HfZr2N3 (space group P-3m1) was studied in Ziman's formula (on r2SCAN's electron-phonon coupling, with PBEsol's spin-orbit correction), where its relative increase in electron-phonon resistivity with temperature at 300 K in r²SCAN (spin-orbit correction included, if any) equals 0.416 % per K.

Within Ziman's formula (on r2SCAN's electron-phonon coupling, with PBEsol's spin-orbit correction), PbCaLi (space group P-6m2) is found to have a relative increase in electron-phonon resistivity with temperature at 300 K in r²SCAN (spin-orbit correction included, if any) of 0.356 % per K.

Within Ziman's formula (on r2SCAN's electron-phonon coupling, with PBEsol's spin-orbit correction), PtZr2Si2 (space group Immm) is found to have a relative increase in electron-phonon resistivity with temperature at 300 K in r²SCAN (spin-orbit correction included, if any) of 0.384 % per K.

Au3Ba2Si (space group Imm2) (spin-orbit: if heavy) was studied in Ziman's formula (on r2SCAN's electron-phonon coupling, with PBEsol's spin-orbit correction), where its relative increase in electron-phonon resistivity with temperature at 300 K in r²SCAN (spin-orbit correction included, if any) equals 0.351 % per K.